Calculated properties

the aqueous reaction H3PO4 + GeF3(NH2) → NH3 + P(O)(OH)2(OGeF3), undissociated molecules at 1 mol/L in pure water, no explicit solvent
functional: ωB97M-V/C-PCM//B3LYP-D4
remark: checked against only a few measurements
free energy of reaction ΔG_r (T = 25 °C): 20.7 kJ/mol

transformation of CH3C(O)OOH plus SiH3(OH) into CH3COOH plus SiH2(OH)2 under aqueous conditions, in pure water, 1 M undissociated molecules, continuum solvation only
functional: DLPNO-CCSD(T)/CBS//B3LYP-D4 plus ωB97M-V/SMD solvation
remark: checked against only a few measurements
free energy of reaction ΔG_r (T = 25 °C): -454.2 kJ/mol

the aqueous reaction S(O)2(OH)(OOH) + GeH(SiH3)3 → H2SO4 + Ge(OH)(SiH3)3, undissociated molecules at 1 mol/L in pure water, no explicit solvent
functional: DLPNO-CCSD(T)/CBS//B3LYP-D4 plus ωB97M-V/SMD solvation
remark: checked against only a few measurements
free energy of reaction ΔG_r (T = 25 °C): -368.6 kJ/mol

the aqueous reaction CH3C(O)OOH + SiH3(NH2) → CH3COOH + SiH2(OH)(NH2), undissociated molecules at 1 mol/L in pure water, no explicit solvent
functional: LC-ωPBE-D3(BJ)/SMD//B3LYP-D4
remark: checked against only a few measurements
free energy of reaction ΔG_r (T = 25 °C): -444.0 kJ/mol

transformation of CH3C(O)OOH plus Si(OH)3(PH2) into CH3COOH plus Si(OH)3(OPH2) under aqueous conditions, in pure water, 1 M undissociated molecules, continuum solvation only
functional: DLPNO-CCSD(T)/CBS//B3LYP-D4 plus ωB97M-V/SMD solvation
remark: checked against only a few measurements
free energy of reaction ΔG_r (T = 25 °C): -412.6 kJ/mol

transformation of HBr plus Zn(OH)(TeH)(H2O)2 into ZnBr(OH)(H2O)2 plus TeH2 under aqueous conditions, in pure water, 1 M undissociated molecules, continuum solvation only
functional: PBE0-D3(BJ)/SMD//B3LYP-D4
remark: checked against only a few measurements
free energy of reaction ΔG_r (T = 25 °C): -45.5 kJ/mol

aqueous reaction H2O + H16GeSi9 (SMILES [SiH2]1[SiH]2[SiH2][SiH]3[SiH2][SiH]1[SiH2][SiH]([SiH2]2)[GeH2]3) → H18GeOSi9 (SMILES [OH][GeH2][SiH]1[SiH2][SiH]2[SiH2][SiH2][SiH2][SiH]([SiH2]2)[SiH2]1), in pure water, 1 M undissociated molecules, continuum solvation only
functional: LC-ωPBE-D3(BJ)/SMD//B3LYP-D4
remark: checked against only a few measurements
free energy of reaction ΔG_r (T = 25 °C): 52.1 kJ/mol

aqueous-phase reaction H2O + SiF3(Si(GeH3)(SiH3)2) → SiF3(OH) + SiH(GeH3)(SiH3)2, in pure water, 1 M undissociated molecules, continuum solvation only
functional: ωB97M-V/SMD//B3LYP-D4
remark: checked against only a few measurements
free energy of reaction ΔG_r (T = 25 °C): -104.2 kJ/mol
reaction electronic energy: -82.4 kJ/mol